DFT results

We ran ωB97M-V//ωB97X-D3(BJ) on the gas-phase dissociation SiH3(OCH2CF3)⁺ (in loosely held pieces) → SiH3⁺ + OCH2CF3 (remark: not checked against measurements) and found that its E_diss at 0 K is 2.39 eV.